a (010)-oriented MgPbS2 surface in Pmmn (film 14.2 angstroms in thickness) was studied in DFT (PBEsol), where its ionization potential (IP) equals 4.59 eV.
The (11-20) surface of PbSnSeTe in R3m (4.4 Å film) was studied in HSE06@PBE, where its ionization potential (IP) equals 4.95 eV.
a (11-20)-oriented ordered Mg0.5Cd0.5Te surface in P3m1 (film 6.8 angstroms in thickness) was studied in DFT (LDA), where its ionization potential (IP) equals 5.79 eV.
a (100)-oriented InGa2N3 surface in Cmc21 (film 9.9 angstroms in thickness) was studied in DFT (PBEsol), where its ionization potential (IP) equals 6.12 eV.